Computed values

We ran r2SCAN+rVV10 on Bi5Ga3Cl12 in R-3c and found that its mean on site force constant (Bi) is 89 N/m, its mean on site force constant (Ga) is 232 N/m and its mean on site force constant (Cl) is 83 N/m.
When WLa2BaO7 in P21/c, monoclinic is calculated with DFT-r2SCAN, the mean on site force constant (Ba) is 105 N/m, the mean on site force constant (La) is 194 N/m, the mean on site force constant (W) is 591 N/m and the mean on site force constant (O) is 175 N/m.
We ran r2SCAN+rVV10 on 6H-CdI2 in P-3m1 and found that its mean on site force constant (Cd) is 55 N/m and its mean on site force constant (I) is 53 N/m.
We ran DFT-r2SCAN on RhLaSi2 in Cmcm, orthorhombic and found that its mean on site force constant (La) is 113 N/m, its mean on site force constant (Rh) is 168 N/m and its mean on site force constant (Si) is 113 N/m.